| crystal | case | functional | remark | C-H bond length in the transition state (breaking bond) [Å] | transition-state imaginary-mode wavenumber with immobile slab atoms, sign dropped [cm^-1] | net atomic Bader charges summed over the adsorbate in the transition state [e] | zero-point energy correction to the forward activation energy [eV] |
|---|---|---|---|---|---|---|---|
| elementary step CH3* + * → CH2* + H* on NiAl(100) with Al termination | - | rev-vdW-DF2 | - | 1.59 | 1322 | -1.45 | -0.17 |
| splitting of surface-bound CH3CH(CH3)OH into surface-bound CH3C(CH3)OH and one H adatom on Ru(0001) with C6H5C2H5 preadsorbed at an areal density of 1.3 nm⁻² | 1.59 nm² cell, PhEt: ethylbenzene | rev-vdW-DF2 | - | 1.47 | 823 | -0.14 | -0.17 |
| the reaction CHCF* → CCF* + H* on Ir(100) | - | rev-vdW-DF2 | - | 1.51 | 868 | -0.45 | -0.15 |
| reaction Rh(EtCp)(cod)* → Rh(cyclo[C(CHCH3)CHCHCHCH])(cod)* + H* on Rh(211) | cod: 1,5-cyclooctadiene | rev-vdW-DF2 | - | 1.56 | 787 | -0.22 | -0.14 |
| HCOOH* → COOH* + H* on Mo(110) precovered with 1.7 (CH3)3CN/nm² | supercell area of 1.75 nm² | rev-vdW-DF2 | - | 1.43 | 592 | -1.00 | -0.14 |
| reaction Ni(EtCp)2* → Ni(cyclo[C(CHCH3)CHCHCHCH])(EtCp)* + H* on Ni/Si-terminated NiSi(111) precovered with 3.9 CH3 per nm² | supercell area of 1.54 nm² | rev-vdW-DF2 | - | 1.61 | 661 | -0.81 | -0.17 |
| the reaction Cu(dmap)2* → Cu(CH3N(CH3)CH2CH(CH2)O)(dmap)* + H* on Al-terminated θ-CuAl2(001) precovered with 5.5 C2H5 per nm² | 1.83 nm² cell, dmap: 1-dimethylamino-2-propoxide | rev-vdW-DF2 | the surface itself rearranges; the layer rearranges into a higher form than its reference, and a lower one may exist | 1.60 | 1262 | -2.69 | -0.21 |